Calculated properties

Crystal  Theory  net change in energy since the start [eV]
Si: silicon with 1 C and 2 H added, structure 332b19  Ours   (PBEsol)  -0.25